Simulation summary

## ScTiAs in P4/nmm, tetragonal
r2SCAN+DMFT at 600 K with a fixed double counting results
spectral weight on magnetic ions normalised to the total at the poorer edge of the DMFT energy gap, assigned 0 if there is no gap or a broad band sets it: 0.00 %

## Cu9Fe9S16 in P-42m, tetragonal
PBEsol+DMFT at 600 K with a fixed double counting results
spectral weight on magnetic ions normalised to the total at the poorer edge of the DMFT energy gap, assigned 0 if there is no gap or a broad band sets it: 0.00 %
mean persistent Fe moment (DMFT): 2.78 μ_B